MgCd3SeTe3 [P3m1]; rMS-RPBEl; directionally averaged hole effective mass (harmonic mean) 0.279 mₑ
SrSc₂O₄ [Ama2]; MS1 (remark: doubtful); directionally averaged hole effective mass (harmonic mean) 7.364 mₑ
LaCoPoO₆ [P312]; r2SCAN (remark: doubtful); directionally averaged hole effective mass (harmonic mean) 3.216 mₑ
FrYTe2 [P63/mmc]; r2SCAN; directionally averaged hole effective mass (harmonic mean) 0.467 mₑ